DFT results

[PET-OMAD-S (machine-learned potential)] ordered Mg₀.₅Cd₀.₅RhN in #123: VRH shear modulus G = 42.62 GPa, isotropic Young's modulus in the Voigt–Reuss–Hill (VRH) scheme = 116.8 GPa, elastic stiffness c11 = 191.8 GPa, elastic stiffness c12 = 64.26 GPa, elastic stiffness c13 = 109.0 GPa, elastic stiffness c33 = 600.4 GPa
[PBEsol] CaPbC₄N₄S₄ in #5: VRH shear modulus G = 16.01 GPa, isotropic Young's modulus in the Voigt–Reuss–Hill (VRH) scheme = 40.85 GPa, VRH Poisson's ratio = 0.276, polycrystalline longitudinal sound velocity = 3.992 km/s, transverse elastic wave velocity in the polycrystal = 2.220 km/s
[PET-MAD-S 1.6 (machine-learned potential)] MgTiAu₂ in #194: VRH shear modulus G = 41.78 GPa, isotropic Young's modulus in the Voigt–Reuss–Hill (VRH) scheme = 111.4 GPa, elastic stiffness c11 = 183.4 GPa, elastic stiffness c12 = 79.05 GPa, elastic stiffness c13 = 57.42 GPa, elastic stiffness c33 = 249.7 GPa
[MACE-MPA-0 (machine-learned potential)] VWCN in Pm: VRH shear modulus G = 158.0 GPa, isotropic Young's modulus in the Voigt–Reuss–Hill (VRH) scheme = 414.5 GPa, VRH Poisson's ratio = 0.312, polycrystalline longitudinal sound velocity = 7.174 km/s, transverse elastic wave velocity in the polycrystal = 3.753 km/s, Debye temperature (elastic) = 587.1 K
[PBEsol] LaYO₃ (lanthanum yttrium oxide) in #74: VRH shear modulus G = 58.32 GPa, isotropic Young's modulus in the Voigt–Reuss–Hill (VRH) scheme = 153.1 GPa, VRH Poisson's ratio = 0.313, polycrystalline longitudinal sound velocity = 5.949 km/s, transverse elastic wave velocity in the polycrystal = 3.104 km/s
[PBEsol] Cs₂Na₂OIBr in #107: VRH shear modulus G = 6.11 GPa, isotropic Young's modulus in the Voigt–Reuss–Hill (VRH) scheme = 15.90 GPa, elastic stiffness c11 = 28.87 GPa, elastic stiffness c12 = 22.51 GPa, elastic stiffness c13 = 2.47 GPa
[PET-MAD-S 1.6 (machine-learned potential)] Mg4S2SeTe in P4mm: VRH shear modulus G = 35.54 GPa, isotropic Young's modulus in the Voigt–Reuss–Hill (VRH) scheme = 87.57 GPa, elastic stiffness c11 = 121.0 GPa, elastic stiffness c12 = 27.66 GPa, elastic stiffness c13 = 35.56 GPa, elastic stiffness c33 = 66.21 GPa
[PBEsol] BaSrLaRuO6 in R3 (remark: not the ground state): VRH shear modulus G = 41.69 GPa, isotropic Young's modulus in the Voigt–Reuss–Hill (VRH) scheme = 112.8 GPa, highest zone-center phonon frequency of the computed cell = 718.3 1/cm, ΔH_mix relative to Ba₂LaRuO₆ (R3̄) and Sr₂LaRuO₆ (R3̄) = 6.623 meV atom⁻¹, VRH Poisson's ratio = 0.353, polycrystalline longitudinal sound velocity = 5.420 km/s
[MACE-MPA-0 (machine-learned potential)] Nb₂Ru in #164: VRH shear modulus G = 73.46 GPa, isotropic Young's modulus in the Voigt–Reuss–Hill (VRH) scheme = 199.2 GPa, elastic stiffness c11 = 329.8 GPa, elastic stiffness c12 = 186.9 GPa, elastic stiffness c13 = 185.7 GPa, elastic stiffness c33 = 296.4 GPa
[SevenNet-0 (machine-learned potential)] Li₂GaRhO₄ in #10: VRH shear modulus G = 49.32 GPa, isotropic Young's modulus in the Voigt–Reuss–Hill (VRH) scheme = 130.5 GPa, VRH Poisson's ratio = 0.323, polycrystalline longitudinal sound velocity = 5.884 km/s, transverse elastic wave velocity in the polycrystal = 3.007 km/s, Debye temperature (elastic) = 473.0 K
[PET-OMAD-S (machine-learned potential)] BaMgBiBr in #166: VRH shear modulus G = 15.16 GPa, isotropic Young's modulus in the Voigt–Reuss–Hill (VRH) scheme = 38.79 GPa, elastic stiffness c11 = 50.49 GPa, elastic stiffness c12 = 21.86 GPa, elastic stiffness c13 = 21.11 GPa, elastic stiffness c33 = 37.38 GPa
[PET-OMAD-S+D3(BJ) (machine-learned potential)] RbZnSbCl₆ in #149: VRH shear modulus G = 4.60 GPa, isotropic Young's modulus in the Voigt–Reuss–Hill (VRH) scheme = 12.70 GPa, elastic stiffness c11 = 35.81 GPa, elastic stiffness c12 = 26.84 GPa, elastic stiffness c13 = 16.51 GPa, elastic stiffness c33 = 13.45 GPa
[GFN1-xTB (tight binding)] In4P3As in P3m1: VRH shear modulus G = 22.14 GPa, isotropic Young's modulus in the Voigt–Reuss–Hill (VRH) scheme = 59.53 GPa, elastic stiffness c11 = 94.88 GPa, elastic stiffness c12 = 49.90 GPa, elastic stiffness c13 = 41.72 GPa, elastic stiffness c33 = 118.1 GPa
[MACE-MPA-0+D3(BJ) (machine-learned potential)] BaTiAs₂O₈ in #147: VRH shear modulus G = 23.60 GPa, isotropic Young's modulus in the Voigt–Reuss–Hill (VRH) scheme = 59.07 GPa, elastic stiffness c11 = 90.72 GPa, elastic stiffness c12 = 14.94 GPa, elastic stiffness c13 = 31.04 GPa, elastic stiffness c33 = 40.27 GPa
[MACE-MPA-0 (machine-learned potential)] Sc₂SbSe in #123: VRH shear modulus G = 42.12 GPa, isotropic Young's modulus in the Voigt–Reuss–Hill (VRH) scheme = 104.0 GPa, elastic stiffness c11 = 114.1 GPa, elastic stiffness c12 = 64.95 GPa, elastic stiffness c13 = 15.61 GPa, elastic stiffness c33 = 168.7 GPa
[PET-OMAD-S (machine-learned potential)] ordered In₀.₄Ga₀.₆As₀.₄Sb₀.₆ in #160: VRH shear modulus G = 24.24 GPa, isotropic Young's modulus in the Voigt–Reuss–Hill (VRH) scheme = 62.29 GPa, elastic stiffness c11 = 82.63 GPa, elastic stiffness c12 = 30.36 GPa, elastic stiffness c13 = 28.11 GPa, elastic stiffness c33 = 96.79 GPa
[SG4] MgPt₆Ag in #225: VRH shear modulus G = 77.79 GPa, isotropic Young's modulus in the Voigt–Reuss–Hill (VRH) scheme = 209.7 GPa, elastic stiffness c11 = 297.0 GPa, elastic stiffness c12 = 196.7 GPa, elastic stiffness c44 = 104.4 GPa, VRH Poisson's ratio = 0.348
[MACE-MPA-0 (machine-learned potential)] ZnGeSe₃ in #148: VRH shear modulus G = 9.08 GPa, isotropic Young's modulus in the Voigt–Reuss–Hill (VRH) scheme = 24.52 GPa, elastic stiffness c11 = 90.40 GPa, elastic stiffness c12 = 49.02 GPa, elastic stiffness c13 = 8.47 GPa, elastic stiffness c33 = 19.42 GPa
[PET-OMAD-S (machine-learned potential)] CdHg₂Te₂Se in #36: VRH shear modulus G = 12.97 GPa, isotropic Young's modulus in the Voigt–Reuss–Hill (VRH) scheme = 35.43 GPa, highest zone-center phonon frequency of the computed cell = 179.7 1/cm, VRH Poisson's ratio = 0.366, polycrystalline longitudinal sound velocity = 2.909 km/s, transverse elastic wave velocity in the polycrystal = 1.338 km/s
[MACE-MPA-0+D3(BJ) (machine-learned potential)] Ba₂GaTaO₆ in #225: VRH shear modulus G = 85.20 GPa, isotropic Young's modulus in the Voigt–Reuss–Hill (VRH) scheme = 216.0 GPa, elastic stiffness c11 = 234.9 GPa, elastic stiffness c12 = 114.7 GPa, elastic stiffness c44 = 107.7 GPa, VRH Poisson's ratio = 0.267
[PET-MAD-S 1.6 (machine-learned potential)] TiNb₃C₂N₂ in #139: VRH shear modulus G = 138.9 GPa, isotropic Young's modulus in the Voigt–Reuss–Hill (VRH) scheme = 354.1 GPa, elastic stiffness c11 = 560.7 GPa, elastic stiffness c12 = 104.8 GPa, elastic stiffness c13 = 113.5 GPa, elastic stiffness c33 = 566.8 GPa
[PBEsol] Ga₅AlSb₆ in #21: VRH shear modulus G = 30.93 GPa, isotropic Young's modulus in the Voigt–Reuss–Hill (VRH) scheme = 77.54 GPa, VRH Poisson's ratio = 0.253, Vickers hardness HV from an empirical formula = 4.671 GPa, polycrystalline longitudinal sound velocity = 4.185 km/s
[PBEsol] HgZn2SeTe2 in Imm2: VRH shear modulus G = 20.37 GPa, isotropic Young's modulus in the Voigt–Reuss–Hill (VRH) scheme = 53.90 GPa, VRH Poisson's ratio = 0.323, polycrystalline longitudinal sound velocity = 3.447 km/s, transverse elastic wave velocity in the polycrystal = 1.762 km/s
[MACE-MPA-0 (machine-learned potential)] MoFe3Si2 in P4/mmm: VRH shear modulus G = 128.3 GPa, isotropic Young's modulus in the Voigt–Reuss–Hill (VRH) scheme = 323.6 GPa, elastic stiffness c11 = 390.1 GPa, elastic stiffness c12 = 122.1 GPa, elastic stiffness c13 = 161.2 GPa, elastic stiffness c33 = 363.2 GPa